Simulation summary

## reaction Ir(MeCp)(cod)* → Ir(cod)* + (MeCp)* on Ir(111) precovered with 0.6 (MeCp) per nm², 1.61 nm² cell, cod: 1,5-cyclooctadiene
RPBE//rev-vdW-DF2 results
remark: any barrier to entering the layer is left out; the saddle is mainly another motion than the bond's breaking
transition-state level on the energy profile, with the gas-phase reactant as zero: 2.25 eV

## CH3OH* dissociation to CH2OH* and H* on the Ru(0001) surface with 1.3 preadsorbed EtCp ligands per nm², A = 1.59 nm²
r²SCAN+rVV10//rev-vdW-DF2 results
remark: the same calculation in rev-vdW-DF2 missed its lab check on clean surfaces' barriers; any barrier to entering the layer is left out
transition-state level on the energy profile, with the gas-phase reactant as zero: -0.07 eV

## reaction Mo(CH2CHCH2)Cp(CO)2* → MoCp(CO)2* + CH2CHCH2* on Mo(110) precovered with 11.4 H per nm², A = 1.75 nm²
optB88-vdW//rev-vdW-DF2 results
remark: the same calculation in rev-vdW-DF2 missed its lab check on clean surfaces' barriers; the path may rise further; only an estimate, as no saddle converged
transition-state level on the energy profile, with the gas-phase reactant as zero: -2.79 eV

## chlorine transfer from adsorbed SiCl3N(C(CH3)(NCH3))(CH3) to the Si-terminated (011) face of IrSi (axis order b < a < c) to form SiCl2N(C(CH3)(NCH3))(CH3)* + Cl*
optB88-vdW//rev-vdW-DF2 results
remark: the same calculation in rev-vdW-DF2 missed its lab check; DFT didn't follow the whole path
transition-state level on the energy profile, with the gas-phase reactant as zero: -1.09 eV

## reaction Rh(acac)(cod)* → Rh(cyclo[CH2CH2CHCHCH2CHCHCH])(acac)* + H* on Rh(111) precovered with 1.3 acac per nm², 1.57 nm² cell, acac: acetylacetonate, cod: 1,5-cyclooctadiene
r²SCAN+rVV10//rev-vdW-DF2 results
remark: the same calculation in rev-vdW-DF2 missed its lab check on clean surfaces' barriers; any barrier to entering the layer is left out; the slab's lower magnetic state isn't used
transition-state level on the energy profile, with the gas-phase reactant as zero: -2.29 eV

## reaction Si2H6* → 2 SiH3* on Mo/Si-terminated tetragonal MoSi2(110)
rev-vdW-DF2 results
remark: this method missed its lab check; it probably has a faster way to split
transition-state level on the energy profile, with the gas-phase reactant as zero: -1.77 eV

## H loss from Si3H8* to form SiH3SiHSiH3* and H* on the Si-terminated (111) facet of C54-type TiSi2 already bearing 10.3 Cl adatoms per nm², A = 1.36 nm²
rev-vdW-DF2 results
remark: this method missed its lab check on clean surfaces' barriers; the layer has a lower arrangement that the search missed; the surface itself rearranges; counts from the reactant's rearranged layer; the top may be too high, as its layer is in a higher form than the reactant's; may include a further rebuilding of the surface
transition-state level on the energy profile, with the gas-phase reactant as zero: 1.58 eV

## reaction CuCl* → Cu* + Cl* on Al-terminated θ-CuAl2(001) precovered with 15.7 Al per nm², A = 1.46 nm²
RPBE//rev-vdW-DF2 results
remark: the surface itself rearranges
transition-state level on the energy profile, with the gas-phase reactant as zero: -2.73 eV